Simulation summary

When RhCd$_{16}$Hg$_{15}$O$_{16}$Se$_{16}$ (P1) is calculated with r2SCAN meta-GGA, the net spin moment is 0.0 μB/atom.